Compound, Symmetry, Case, Theory, Remark, Result
O2 on the fluorinated rutile GeO2(110) surface carrying 5.6 terminal and 5.6 bridging F atoms per nm², -, "coverage 0.93 per nm², intact", r²SCAN+rVV10, -, net atoms-in-molecules (Bader) charge on the adsorbate 0.01 e; E_vac(after adsorption) − E_vac(before adsorption) -0.03 eV; adsorbate spin magnetic moment from Hirshfeld partitioning (absolute value) 1.99 μ_B
a single Pd adatom at an A step (with a square microfacet) of Pt(111), -, -, transition-state theory on RPBE with PBEsol's prefactor, the same calculation in r2SCAN+rVV10 missed its lab check on barriers, adatom jump rate per path on the terrace at 25 °C 1.3e+09 s⁻¹; adatom jump rate per path on the terrace at 100 °C 5.8e+09 s⁻¹; adatom jump rate per path on the terrace at 250 °C 3.1e+10 s⁻¹; adatom jump rate per path on the terrace at 400 °C 8e+10 s⁻¹
a-HfO2 with F coverage of 6.7 nm⁻², -, "Br atom (bonded to H, and to Hf of the surface; donating an H bond to F) of intact adsorbed HBr, coverage 0.84 per nm²", HSE06 ΔSCF on r²SCAN+rVV10 geometries, "its lab check passed, but had no case like this; one small patch, and a learned potential made the glass; the surface is metastable, as it has a lower form; at best metastable, as a reacted form is lower; a bond of the surface opens", "Br 3d5/2 binding energy (referenced to the vacuum level of the adsorbate-free surface, calibrated to one measured line) 75.82 eV"
SiHI2 adsorbed on Ru/Si-terminated CsCl-type RuSi(110) precovered with 16.5 Ru per nm², -, 0.97 nm² cell, rev-vdW-DF2, the program warned about an electronic state; an adsorbed state may be short-lived, "shortest I-Ru distance (adsorbate I, surface Ru) 2.63 angstrom; iodine–silicon bond length in the adsorbate 2.75 angstrom; silicon–hydrogen bond length in the adsorbate 1.53 angstrom"
the reactant complex of the gas-phase abstraction Rh(MeCp)(chd) + O → Rh(cyclo[C(CH2)CHCHCHCH])(chd) + OH, -, "triplet; chd: 1,3-cyclohexadiene", r²SCAN-D4//ωB97X-D3(BJ), not checked against measurements, enthalpy at 298 K with respect to the infinitely separated reactants -229.6 kJ mol⁻¹
SiO2(101) surface (α-cristobalite) bearing 4.9 OH/nm² as single silanols, -, "reaction O-SbCl2* + H2O → O-SbCl(OH)* + HCl (co-reactant's ligand exchange; following O-H* + SbCl3 → O-SbCl2* + HCl; the grafted Sb is bonded to one O of the surface), 1.63 nm² cell", r²SCAN+rVV10, this method missed its lab check on barriers; a barrierless path may exist; the products lie above the transition state; the saddle covers only part of the step, "energy barrier measured from the adsorbed state 0.72 eV; apparent barrier referenced to separated reactants -0.06 eV; max(E_j − E_i) over all states i and later states j of the reaction path, including the desorbed state 1.21 eV"
uncovered (0001) face of ruthenium, -, "band of the antisymmetric W-F stretch of F bonded to Ru and W (the higher in wavenumber of 2 such; one mode per cell) at the reacting site before the step WF5* → WF4* + F* (earlier: WF6 dissociates at its bond to F), 1.0 nm² cell", rev-vdW-DF2, not checked against measurements, absolute IR intensity A per cell (E-field perpendicular to the surface) 0.0 km/mol
"initially bare anatase TiO2(001), after adsorbing 3.1 HF per nm²", -, 1.28 nm² cell, r²SCAN+rVV10, "a rebuilt layer, which a real surface needn't reach; the starting surface has a lower form", number of cleaved back bonds in the supercell 3
"Si0.5Ge0.5(100)-(2×1):H, one H per dimer atom, with an F areal density of 6.5 nm⁻² replacing H", -, "recoil ejection of F from the surface, kick along the outward normal to the F atom, which has 1 F-Si bond to the surface and is outermost, 1.22 nm² cell at 0 K", PBEsol on r²SCAN geometries, not checked against measurements, vertical dissociation energy for removing a neutral fluorine atom at fixed geometry 6.95 eV
bare GaAs(111)A(2×2) slab, -, "reaction AsH2C(CH3)3(g) → AsHC(CH3)3* + H* (dissociative adsorption; AsHC(CH3)3 goes to the Ga atom and H to the As atom) at two bonded surface atoms (bare Ga and bare As), 1.66 nm² cell", r²SCAN+rVV10, -, As-Ga bond length of the newly formed bond in the product 2.43 angstrom; H-As bond length of the newly formed bond in the product 1.51 angstrom
β-Si3N4(0001) termination carrying 6.0 NH2 + 6.0 NH per nm², -, "C atom (in C5H4F3O2, which has no bond to the surface; bonded to 3 H and C) of reacted trifluoroacetylacetone (enol) (split into C5H4F3O2 (with no bond to the surface) and H (on N)), coverage 0.67 per nm²", PBEsol ΔSCF on r²SCAN+rVV10 geometries, "its lab check passed, but had no case like this; other products may be lower", "C 1s binding energy (referenced to the vacuum level of the adsorbate-free surface, calibrated to one measured line) 289.09 eV"
wurtzite GaN, P63mc, "Li on the Ga site complexed with Fe on the Ga site, charge +1, spin 3, about Cs symmetry, nucleus: Ga with 4 N at 1.93 to 1.96 Å, 3.2 Å from the atom with the most spin, mean of 2 alike, the higher in isotropic coupling's size of 2 such", PBEsol on HSE06 geometries, may be spin-contaminated; not a gapped ground state in this method, ⁶⁹Ga quadrupolar coupling constant C_Q 9.54 MHz; Voronoi spin population of the atom 0.023 electrons
"amorphous multicomponent oxide with In, Ga and Zn cations in a mole ratio of 2:1:3", -, "O atom (bonded to 1 In, 1 Ga and 1 Zn; 3.33 Å from the defect) at interstitial H (charge -1; as H on metal; nearest metals In at 1.9 Å, In at 2.0 Å, In at 3.0 Å, Zn at 3.5 Å and Zn at 3.6 Å)", r²SCAN, such values missed their lab check; a learned potential made the glass; usually not the lowest form at this charge; includes a lasting rearrangement of the glass, nuclear quadrupole coupling constant C_Q of ¹⁷O 3.41 MHz; quadrupolar asymmetry parameter η_Q 0.43
α-Al2O3, -, "missing O atom complexed with C on the O site, charge -1, C1 symmetry", PBEsol at r²SCAN's lattice, -, ⟨d(C–Al)⟩ over 4 Al neighbors of the defect C 1.881 angstrom
C2H4 on Al/Rh-terminated RhAl(110) with 11.9 preadsorbed Al atoms/nm², -, 1.01 nm² cell, rev-vdW-DF2, -, "shortest C-Al distance (adsorbate C, surface Al) 2.02 angstrom; carbon–hydrogen bond length in the adsorbate 1.10 angstrom; length of the C–C bond in the adsorbed state 1.53 angstrom"
outward diffusion of N at the Si-terminated NbSi2(10-12) surface, -, "the most weakly bound atom of an adsorbed layer of 9.8 N atoms/nm² (10 per cell), with the others left on the surface, from its most stable site 2.15 to 4.3 Å deep to that up to 2.15 Å deep", r²SCAN+rVV10 on rescaled rev-vdW-DF2 geometries, "not checked against measurements; the layer reconstructs the surface, and other reconstructions may be lower; a lower minimum on the inner side makes the barrier from there higher; not the effective barrier, as the route passes a lower minimum that would trap the atom", "energy of the saddle point relative to the starting site, without zero-point energy 0.73 eV"